Calculated properties

ZrWB<sub>4</sub> (P-6m2) by PET-OMat-S (machine-learned potential) (remark: without LO-TO splitting) → highest zone-center phonon 879 cm⁻¹
CdSn<sub>2</sub>As<sub>2</sub> (R-3m) by LDA (remark: without LO-TO splitting) → highest zone-center phonon 183 cm⁻¹
B2 nickel monoaluminide (Pm-3m) by PBEsol (remark: without LO-TO splitting) → highest zone-center phonon 304 cm⁻¹
PdPtNi<sub>2</sub> (Pmm2) by SevenNet-0 (machine-learned potential) (remark: without LO-TO splitting) → highest zone-center phonon 220 cm⁻¹
CdZnS2 (P3m1), +3% biaxial strain in the (0001) plane by PBE (remark: without LO-TO splitting) → highest zone-center phonon 312 cm⁻¹
ordered PdGe<sub>0.5</sub>Si<sub>0.5</sub> (P4mm) by PET-OMat-S (machine-learned potential) (remark: without LO-TO splitting) → highest zone-center phonon 287 cm⁻¹
AlGa<sub>3</sub>Sb<sub>3</sub>As (Cm) by MACE-MPA-0 (machine-learned potential) (remark: without LO-TO splitting) → highest zone-center phonon 317 cm⁻¹
ordered Cd<sub>0.5</sub>Zn<sub>0.5</sub>Se (P6<sub>3</sub>mc), +3% biaxial strain in (0001), no Poisson relaxation by Stillinger-Weber (force field) (remark: without LO-TO splitting) → highest zone-center phonon 299 cm⁻¹
CuScO2 (R-3m), on the lattice of CuInO2 by PET-OMat-S (machine-learned potential) (remark: without LO-TO splitting) → highest zone-center phonon 605 cm⁻¹
zirconium oxysulfide (ZrOS) (F-43m) by MACE-MPA-0 (machine-learned potential) (remark: without LO-TO splitting) → highest zone-center phonon 368 cm⁻¹
Mg<sub>5</sub>Zn<sub>2</sub>O<sub>7</sub> (C2/m), uniaxial [010] strain of +3% by r²SCAN (remark: without LO-TO splitting) → highest zone-center phonon 599 cm⁻¹
AlBNSb (R3m) by PBEsol (remark: without LO-TO splitting) → highest zone-center phonon 806 cm⁻¹